Calculated properties

Li2CdGeS2Se2 in C2 was studied in MS-PBEl, where its energy of formation equals -0.82 eV/atom.
Ru3Co2Al5 in P4/mmm was studied in HSE, where its energy of formation equals -0.68 eV/atom.
Within r²SCAN, Ga2Se2S in Cm is found to have an energy of formation of -0.73 eV/atom.
MoSi4C5 in P3m1 was studied in r2SCAN+SOC, where its energy of formation equals -0.09 eV/atom.
BiSb3P4Te4 in P1 was studied in r2SCAN+D4 (remark: doubtful: it includes the strain energy of another functional's geometry), where its energy of formation equals 0.10 eV/atom.
Within GGA-PBEsol, LiPbNO in R3m is found to have an energy of formation of -0.45 eV/atom.
Within PET-OMat-S (machine-learned potential), Ru5Ni in P4/mmm is found to have an energy of formation of 0.13 eV/atom.
Within r²SCAN, NaBe4Sb3 in R-3m is found to have an energy of formation of 0.07 eV/atom.
Rb2SBr4 in I4/mmm was studied in r2SCAN+SOC, where its energy of formation equals -1.23 eV/atom.
Ca2Mn4PbGe3 in Amm2 was studied in LDA (remark: doubtful: it includes the strain energy of another functional's geometry), where its energy of formation equals -0.16 eV/atom.
Within r²SCAN, BeCd2S3 in Cmc21 is found to have an energy of formation of -0.94 eV/atom.
Y3Sc2InN6 in C2/m was studied in r2SCAN+SOC (remark: doubtful: it includes the strain energy of another functional's geometry), where its energy of formation equals -1.64 eV/atom.
Within GGA-PBEsol, InTl2 in I4/mmm is found to have an energy of formation of 0.01 eV/atom.
PbSnTe2 in R-3m was studied in HSE, where its energy of formation equals -0.37 eV/atom.
Within HSE, Sc3Pt2Ga in P4/mmm is found to have an energy of formation of -1.16 eV/atom.
Cu2ZnO4 in I4_1/amd was studied in GGA-PBEsol, where its energy of formation equals -0.76 eV/atom.